DFT results

crystal; symmetry; functional; remark; energy of mixing from Ca2Co3O8 and Mg2Co3O8 in the C2/m structure [meV/atom]
Co3MgCaO8; Cm; N12; doubtful: it includes the strain energy of another functional's geometry; 18.29